Simulation summary

With optPBE-vdW, we obtain for Se5 Zr1 (Cmcm) (-0.8% [001] uniaxial strain) a volume per atom of 27.5 A^3/atom.